Computed values

| formula | symmetry | method | volume [Å³/atom] |
|---|---|---|---|
| In2Ga2P3Sb | R3m | r2SCAN | 25 |